{"compound": "AlGaTe2", "space_group": "P4/nmm, no. 129", "system": "-1% isotropic strain within the (001) plane", "method": "HSE", "strain energy per atom [meV atom⁻¹]": 1.636, "average in-plane stress (σxx + σyy)/2 (tensile > 0) [GPa]": -1.315}
{"compound": "ZrSeS", "space_group": "P-4m2, no. 115", "system": "+1% strain along the [100] axis, no transverse cell relaxation", "method": "GGA-PBEsol", "strain energy per atom [meV atom⁻¹]": 0.538, "uniaxial tensile stress (negative in compression) [GPa]": 0.752}